Simulation summary

Within DFT (PBEsol), GaHfN₄Zr₂ in #10 (cell parameters taken from ScHfZr₂N₄) is found to have a bulk modulus of 218 GPa. Within HSE06 hybrid DFT, Cr3AgSe8 in C2/m (spins ferromagnetic) is found to have a largest spin moment on one atom of 3.223 μB. Within HSE06 hybrid DFT, Ga6AlN2As5 in Cm (-2.4% uniaxial strain along [010]) is found to have a calculated band gap of 0.68 eV. Within DFT (PBEsol), Al₇NiPt₂Ru₄ in #12 is found to have a volume of 13.1 Å³/atom. In₂Pd₃Sc in #123 was studied in M06-SX, where its density of states within about 0.2 eV of the Fermi level equals 0.265 states/eV per atom. CoNi₅S₈ in #216 (uniaxial strain ε = +1.6% along [110]) was studied in optPBE-vdW, where its density of states within about 0.4 eV of the Fermi level equals 0.598 states/eV per atom. Cu₄GeSi₃Zr₄ in #6 was studied in PET-OMat-S (machine-learned potential), where its bulk modulus equals 141 GPa. AlLiNbRh in #216 was studied in r2SCAN meta-GGA, where its shear modulus (Hill average) equals 90.70 GPa, its Young's modulus (Hill average) equals 229.1 GPa, its elastic constant C11 equals 239.3 GPa, its elastic constant C12 equals 122.0 GPa and its elastic constant C44 equals 121.5 GPa. Within PET-MAD-S 1.6 (machine-learned potential), BeHgN₄Si₂ in #21 is found to have a lowest optical phonon at the zone centre (negative if imaginary) of 62.66 cm⁻¹. C₂Hf₃ScTe₂ in #187 was studied in rMS-RPBEl (remark: doubtful: it includes the strain energy of another functional's geometry), where its formation energy equals -0.91 eV/atom. neptunium(III) iodide (NpI₃) in #176 was studied in DFT (PBEsol) (remark: not the ground state), where its lowest optical phonon at the zone centre (negative if imaginary) equals 55.03 cm⁻¹. RuRhNi2Cu8 in I4/mmm was studied in DFT-LDA (remark: doubtful: it includes the strain energy of another functional's geometry), where its formation energy equals 0.12 eV/atom.